Calculated properties

individual Ta atom on the (110) surface of Al
functional: r2SCAN+rVV10
remark: this method missed its lab check on metal adatoms; one such structure, met by chance
adsorption energy from the isolated gas-phase atom, surface-incorporated or rearranged configuration: -7.746 eV